First-principles data

With r²SCAN on r²SCAN+rVV10 geometries, we obtain for an O atom (in CO; bonded to C) of the adsorbed product of the step Ni(CO)4 → Ni(CO)3* + CO* on bare Pt(111) slab (at a coverage of 0.94/nm²) (remark: the program warned about the relaxation's electronic state; the product may have lower forms) an O Bader charge (ground state) of -1.09 e, a Bader charge on O in the core-hole state, including the charge of the hole of -0.72 e and an adsorbate Bader electron gain in the core-hole state (overstates charge transfer) of 0.90.
Calculations on the elementary step hfac* + NH$_{3}$* → H(hfac)* + NH$_{2}$* over Rh(100) (Hhfac: hexafluoroacetylacetone (enol), hfac: hexafluoroacetylacetonate) with rev-vdW-DF2 (remark: not checked against measurements) yield a reaction energy at infinite separation of the adsorbed species of -0.18 eV.
Calculations on Mo on Al's site in wurtzite AlN (space group P63mc) (net spin 4 μB at charge -1 and 5 μB at charge -2) with HSE06 + one-dimensional multiphonon theory (remark: such values missed their lab check badly, and real capture can be far faster) yield a direct multiphonon electron capture cross-section at 300 K, charge state -1 of 6e-18 cm², a direct multiphonon electron capture cross-section at 150 K, charge state -1 of 1.1e-18 cm², a direct multiphonon electron capture cross-section at 450 K, charge state -1 of 1.2e-17 cm², an electron trapping coefficient at 300 K via direct multiphonon emission, trap charge state -1 prior to capture of 1.3e-10 cm³/s and an activation energy of the electron capture cross-section near 300 K, charge state -1 of 0.05 eV.
Calculations on a hydroxyl's O at interstitial H (charge +1) in a-GaZnO (Ga:Zn = 1:1) with HSE06 ΔSCF on r²SCAN geometries (remark: a learned potential made the glass; without the cell's charged background, about 0.2 eV higher per unit of positive charge; some sites include a lasting rearrangement of the glass) yield an average O 1s binding energy shift of 32 sites with respect to the O average in the defect-free film of 1.50 eV, a lowest O 1s core-level shift among 32 sites, relative to the mean O 1s binding energy of the defect-free film of 0.78 eV, an O 1s core-level binding energy shift relative to the O average in the defect-free film (maximum over 32 sites) of 2.26 eV, an average O 1s binding energy shift of the 6 O atoms coordinated by 2 Ga, with respect to the O average in the defect-free film of 1.77 eV, a ΔE$_{B}$(O 1s) averaged over the 12 sites with a first coordination shell of 1 Ga and 1 Zn, measured from the mean O value in the film without defects of 1.43 eV and a ΔE$_{B}$(O 1s) averaged over the 9 sites with a first coordination shell of 1 Ga and 2 Zn, measured from the mean O value in the film without defects of 1.33 eV.
Calculations on Ru(CO)4 adsorbed on Ru(0001) precovered with 5.0 O per nm² (1.59 nm² cell) with r²SCAN+rVV10//rev-vdW-DF2 (remark: the same calculation in rev-vdW-DF2 missed its lab check on clean surfaces; a ligand is bound by another atom than usual; an adsorbed state may be short-lived; it may split as it lands; the clean surface's cell may differ in width) yield a ΔΔE_ads vs. clean surface (positive = weaker binding) of 0.83 eV.
With HSE06, we obtain for Re$_\text{Si}$ in β-Si$_{3}$N$_{4}$ (space group No. 176) (charge +2, spin 1/2, about Cs symmetry, nucleus: N with 2 Si at 1.78 to 1.80 Å and 1 Re at 1.84 Å, 1.84 Å from the atom with the most spin, mean of 2 alike) a ¹⁴N HFC principal value A$_{ii}$ (lowest in magnitude) of -0.16 MHz, a ¹⁴N principal hyperfine coupling constant (middle by magnitude) of -4.69 MHz, a largest-magnitude principal component of the nitrogen-14 hyperfine interaction of -7.52 MHz and a core contribution to A$_{iso}$(¹⁴N) of 0.28 MHz.
Calculations on the reaction HfH(Cp)* → Hf(Cp)* + H* on Hf/N-terminated HfN(100) with rev-vdW-DF2 (remark: this method puts whole depositions too far uphill) yield a reaction energy at infinite separation of the adsorbed species of 0.88 eV.
With G0W0@ωB97X-D3(BJ)//ωB97X-D3(BJ), we obtain for gaseous α-terpinene (name: 1-isopropyl-4-methyl-1,3-cyclohexadiene) an ionisation energy of occupied level 7, counted from the highest, degenerate levels grouped of 12.6 eV, an ionisation energy of occupied level 8, counted from the highest, degenerate levels grouped of 12.9 eV, an ionisation energy of occupied level 9, counted from the highest, degenerate levels grouped of 13.6 eV, an ionisation energy of occupied level 10, counted from the highest, degenerate levels grouped of 13.6 eV, an ionisation energy of occupied level 11, counted from the highest, degenerate levels grouped of 14.1 eV and an ionisation energy of occupied level 12, counted from the highest, degenerate levels grouped of 14.6 eV.
With HSE06, we obtain for Pt on In's site in InAl7N8 (space group Cm) (an ordered alloy) a nearest-neighbour Pt–N distance, charge state -1 of 2.06 angstrom, a Pt dopant offset from the lattice site at q = -1 of 0.31 angstrom, a nearest-neighbour Pt–N distance, charge state -2 of 2.05 angstrom, a Pt dopant offset from the lattice site at q = -2 of 0.49 angstrom, a nearest-neighbour Pt–N distance, charge state -3 of 2.07 angstrom and a Pt dopant offset from the lattice site at q = -3 of 0.57 angstrom.
With r2SCAN, we obtain for an In atom (bonded to 4 O and 1 H; to 5 O without the defect; 1.84 Å from the defect) at an O vacancy holding one H (charge +1; as H on metal; the missing O was bonded to 2 In and 2 Zn; nearest metals Zn at 1.8 Å, In at 2.0 Å, In at 2.5 Å, Zn at 2.7 Å and In at 3.5 Å) in amorphous In-Ga-Zn oxide (In:Ga:Zn = 2:1:3) (remark: not checked against measurements; a learned potential made the glass; without the cell's charged background, about 0.2 eV higher per unit of positive charge; with the core hole its sign may differ) an initial-state chemical shift of the In 1s binding energy from its mean in the defect-free film of 0.70 eV and an initial-state ΔBE(In 1s) vs. the same atom without the defect of 0.28 eV.
With ωB97M-V/C-PCM//B3LYP-D4, we obtain for H$_{3}$O⁺-assisted hydrolysis of Si(OH)F$_{2}$–OSiH$_{3}$ (a cluster mimicking SiO$_{2}$) at the Si–O bond in water (1 additional explicit water molecule(s), etchant 1 mol/L, associative pathway) (remark: this method missed its lab check; with so few waters the separated reactants lie too high, so the etchant seems too reactive) a ΔG of the product complex vs. separated reactants (25 °C) of 52.3 kJ/mol.
Calculations on the etch step H2O2(g) → H2O (near the surface, with no covalent bond to it) + O (on a further Si), with the surface's Si-Si parted, and Si-H formed (the first reaction of H2O2 near the Si-Si back bond of (*Si)3Si(OH)) on (111)-oriented silicon in which every top surface atom carries one H atom (supercell cross-section 1.15 nm²) with HSE06-D3(BJ)//r²SCAN+rVV10 (remark: r2SCAN+rVV10 missed its lab check on barriers; another bond may react more easily) yield an activation energy from the adsorbed state of 1.26 eV, a transition-state energy relative to the separated reactants of 0.85 eV and a back-reaction barrier of 3.92 eV.
With PBEsol on r²SCAN geometries, we obtain for interstitial Ga in amorphous Y$_{2}$O$_{3}$ (lowest-energy site per supercell, averaged over supercells) (remark: not checked against measurements; a learned potential made the glass; a charge between them is left out, as it didn't stay on the guest) a (3+/1+) charge transition level above the VBM of 2.33 eV.
With DD-RSH-CAM, we obtain for Ta$_\text{Al}$ in cubic Al$_{3}$InP$_{4}$ (space group No. 215) (atomically ordered alloy) a 0–0 transition energy for hole capture starting from charge state 0 of 1.38 eV, a Franck–Condon relaxation energy on hole trapping by the 0 charge state of 0.14 eV, an emission maximum assuming radiative hole capture by a center of charge 0 of 1.24 eV and a FWHM at 300 K of the luminescence from hole capture by a centre of charge 0 of 0.20 eV.
With binary-encounter-Bethe (BEB) theory on G0W0 levels//ωB97X-D3(BJ), we obtain for gaseous ZnEt (name: ethylzinc) (remark: not checked against measurements) a total electron ionization cross section at 8 eV of 0.162 Å², a total electron ionization cross section at 10 eV of 0.546 Å², a total electron ionization cross section at 12 eV of 1.09 Å², a total electron ionization cross section at 15 eV of 2.18 Å², a total electron ionization cross section at 20 eV of 4.23 Å² and a total electron ionization cross section at 30 eV of 7.10 Å².
Calculations on a free-standing (100) nanofilm (thickness 0.8 nm) of cubic Al$_{2}$Au (space group No. 225) (5-atomic-layer slab with two Al-terminated surfaces) with r2SCAN yield a separation of atomic planes 1 and 2 from the top after relaxation of 1.490 angstrom, a separation of atomic planes 2 and 3 from the top after relaxation of 1.493 angstrom and a separation of atomic planes 3 and 4 from the top after relaxation of 1.493 angstrom.